{"formula": "CaPdGa2", "sg": "Cmcm", "xc": "r²SCAN", "E_f [eV atom⁻¹]": -0.70}
{"formula": "orthorhombic NaTlO", "sg": "Pnma, #62", "xc": "r²SCAN", "magnetic moment [μ_B/atom]": 0.00}
{"formula": "tetragonal ZrIn2", "sg": "I4_1/amd, #141", "xc": "r²SCAN", "volume per atom [Å³ per atom]": 22.1}
{"formula": "cubic La3Sc", "sg": "Pm-3m, #221", "xc": "PBEsol, quasi-harmonic to first order", "αL (directional mean, 300 K, PBEsol) [×10⁻⁶ K⁻¹]": 9.5, "PBEsol mean coefficient of linear thermal expansion (CLTE) between 300 and 1000 K [×10⁻⁶ K⁻¹]": 10.3, "mode-averaged Grüneisen parameter at 300 K calculated with the PBEsol functional": 0.71, "PBEsol thermal pressure coefficient at 300 K [MPa/K]": 0.96}
{"formula": "monoclinic Cr2SeS2", "sg": "C2/c, #15", "xc": "r²SCAN", "hole effective mass in the heaviest direction [m_e]": 1.07, "VB1–VB2 splitting at the VBM [eV]": 0.42, "smallest vertical gap to the next band up among states near the conduction band edge [eV]": 0.21, "closest approach in energy of the top valence band to the next lower band around the VBM [eV]": 0.33}
{"formula": "tetragonal NaLi2SF", "sg": "P4/mmm, #123", "xc": "HSE06+D3", "volume per atom [Å³ per atom]": 12.5}
{"formula": "trigonal La2GeI2", "sg": "P-3m1, #164", "xc": "r2SCAN+rVV10", "computed Eg^dir [eV]": 0.57}
{"formula": "Sc4OsCl4", "sg": "C2/c", "xc": "r²SCAN", "direction-averaged phonon thermal conductivity of the isotopically pure crystal at 300 K from the Boltzmann transport equation with r2SCAN [W/(m K)]": 2.78, "4-phonon to total scattering rate ratio for heat-carrying modes (phonon BTE, r2SCAN, 300 K) [%]": 5}